crystal	case	method	incipient In–H bond distance [Å]	Mayer bond order (MBO) of the In–H bond being formed
transition state of the gas-phase ligand exchange SiH3N(CH3)2 + In(CH3)3 → SiH2(CH3)(N(CH3)2) + InH(CH3)2	singlet path	ωB97X-D3(BJ)	1.91	0.31